We ran DFT (r2SCAN) on Na₂ZnGaH₂ [P4mm] and found that its calculated density is 2.84 g/cm3, its cohesive energy (E_coh) is 1.94 eV/atom and its electronic density of states at the Fermi level N(EF) is 0.211 per eV per atom.
When Ti₂SiAs₃ [P4̄m2] is calculated with DFT-PBEsol, the ratio of the resistivity along the least conductive direction to that along the most conductive is 5.80, the electron-phonon resistivity at 300 K along the direction of highest conductivity is 22.83 μΩ-cm, the resistivity of a square wire of width 8 nm at 300 K is 42.4 μΩ-cm, the electron mean free time in the Drude model at 300 K is 12.9 fs, the plasma frequency (PBEsol) is 3.46 eV and the ρph(77 K) from Ziman's resistivity formula is 4.03 μΩ-cm.
When paraelectric SbSI is calculated with r2SCAN+rVV10, the static εr is 120. As measured, SbSI (phase not stated) has a static permittivity of 2000 (273 K, at 100 kHz).
When CuAu-type CuGaS₂ is calculated with hybrid DFT (HSE06), the formation energy is -0.7 eV/atom.
We ran DFT (r2SCAN) on HfOsBe2 [Fm-3m] and found that its formation energy is -0.2 eV/atom.
We ran DFT (r2SCAN) on Lu₃MgRu₂ [P4/mmm] and found that its formation energy is -0.4 eV/atom.
When Li₂Ca₂Se₃ [R3̄m] is calculated with HSE06+D3, the computed band-gap energy is 3.4 eV.
When BaBiSb2 [P4/mmm] is calculated with r2SCAN+rVV10, the V/N is 31 A^3/atom.
We ran r2SCAN+rVV10 on LaICl₂ [P2₁/m] and found that its wavenumber of the softest optical phonon is 71 cm-1 and its maximum phonon frequency ω_max is 256 cm-1.
We ran rev-vdW-DF2 on KNaCu₄S₄ [P2/m] and found that its magnetic moment per atom is 0.0 μB per atom.
We ran DFT-PBEsol on La2RuOs3 [R-3m] and found that its formation energy is 0.0 eV/atom.
We ran DFT (r2SCAN) on RbCu₄TeS₂ [P4/mmm] and found that its r2SCAN square-wire resistivity ρ (w = 8 nm, T = 300 K) is 44.0 μΩ-cm.
We ran G₀W₀@r2SCAN on Na₂WO₄ [C2/c] (gap: G0W0) and found that its computed minimum direct G0W0 band gap without excitonic effects is 6.47 eV.
We ran Boltzmann equation in PET-MAD, on a structure that the potential relaxed and DFT didn't on Y2HgS4 [Fd-3m] (temperature: 300) and found that its off-diagonal share of the lattice thermal conductivity at 300 K in an MLIP-based BTE calculation is 17 %, its four-phonon scattering rate normalized to the total rate for heat-carrying phonons at 300 K (BTE with MLP force constants) is 8 % and its MFP below which phonons contribute 50% of κ_lat at 300 K (ML potential, BTE) is 5.1 nm.
We ran DFT-PBE on KCaPt₂P₂ [P6̄m2] and found that its calculated density is 6.53 g/cm3, its E_hull (compound itself excluded from the hull) is -10 meV atom⁻¹, its cohesive energy (E_coh) is 4.31 eV/atom and its electronic density of states at the Fermi level N(EF) is 0.65 per eV per atom.
When Li₂MgF₄ [Fd3̄m] is calculated with DFT (r2SCAN), the high-frequency dielectric constant is 1.95, the wavenumber of the softest optical phonon is 156 cm-1, the highest zone-centre vibrational frequency including the LO shift is 657 cm-1 and the dielectric factor 1/ε∞ − 1/ε0 in the Fröhlich coupling is 0.376.
When BaCuTeF [P4/nmm] is calculated with r2SCAN+rVV10, the formation energy is -2.2 eV/atom.
We ran r2SCAN with the coupling to phonons on LiAu₈ [I4/mmm] and found that its electronic heat capacity coefficient γel (r2SCAN functional) is 7.29 mJ/(mol K²).
When GeBrF7 [Amm2] is calculated with r2SCAN+rVV10, the formation energy is -1.8 eV/atom.
We ran DFT (r2SCAN) on S2I2 [C2] and found that its formation energy is 0.1 eV/atom.
When SrBiAs [P2₁/m] is calculated with r2SCAN, from the optical spectrum, the free-carrier plasma frequency ωp is 3.56 eV.
When ZnO [F-43m] is calculated with DFT (r2SCAN), the lattice thermal conductivity anisotropy ratio κ_max/κ_min at 300 K (BTE, r2SCAN) is 1.00, the minimum over directions of the lattice thermal conductivity κl at 300 K from r2SCAN Boltzmann transport is 52.98 W m-1 K-1, the r2SCAN average phonon linewidth-to-frequency ratio at 300 K is 0.7 %, the lattice thermal conductivity along the most conductive direction at 300 K (BTE, r2SCAN) is 52.98 W m-1 K-1, the κ-weighted median phonon MFP (r2SCAN, BTE, 300 K) is 123.1 nm and the direction-averaged phonon thermal conductivity of the isotopically pure crystal at 300 K from the Boltzmann transport equation with r2SCAN is 59.53 W m-1 K-1.
We ran a sum over the Fermi surface (r2SCAN on LDA's structure, without spin-orbit coupling) on Ta4NiSi [P4/nbm] and found that its average plasma frequency is 2.77 eV, its smallest principal plasma frequency is 2.54 eV, its maximum plasma frequency over all directions is 2.88 eV, its RMS Fermi velocity vF,rms is 3.53 10⁵ m/s, its product of bulk resistivity and electron mean free path is 25.0 10⁻¹⁶ Ω m² and its ρλ along the best axis is 24.4 10⁻¹⁶ Ω m².
When Th₂CP [R3̄m] is calculated with anisotropic Eliashberg theory in PBEsol, the anisotropic Eliashberg Tc is 1.5 K.
When AuTl₂As [Cmcm] is calculated with DFT (r2SCAN), the V/N is 28 A^3/atom.
We ran Boltzmann equation in PET-MAD (on a structure that the potential relaxed and DFT didn't) on PdTeS [Pca21] (temperature: 300) and found that its MFP below which phonons contribute 50% of κ_lat at 300 K (ML potential, BTE) is 56.1 nm.
When Na₂(BF₄)(BH₄) [C2] is calculated with DFT (r2SCAN), the formation energy is -1.8 eV/atom.
We ran DFT (r2SCAN) on Ta₂MoOs [Fm3̄m] and found that its formation energy is -0.5 eV/atom.
When CsPd2Bi2 [I4/mmm] is calculated with DFT (r2SCAN), the formation energy is -0.3 eV/atom.
We ran DFT (r2SCAN) on BaPd₂BiSb [P4/nmm] and found that its RMS Fermi velocity vF,rms is 5.16 10⁵ m/s and its middle plasma frequency divided by the lowest is 2.6.
We ran r2SCAN+rVV10 on Mn₂ZnAs₂ [P4̄m2] and found that its site magnetic moment (max.) is 3.93 μ_B, its magnetization is 0.00 T and its energy advantage of parallel spin alignment over the best alternative arrangement is -423 meV per magnetic atom.
We ran DFT (r2SCAN) on Ba₂MgGa₃ [P6/mmm] and found that its site magnetic moment (max.) is 0.10 μ_B, its magnetization is 0.04 T and its magnitude of the spin polarization at the Fermi level is 22 %.